[r²SCAN+rVV10] HP-Bi2O3 (space group P31c): frequency of ²⁰⁹Bi's highest NQR line = 106.5 MHz
[r²SCAN+rVV10] Bi6Ca4O13 (space group Amm2): frequency of ²⁰⁹Bi's highest NQR line = 131.6 MHz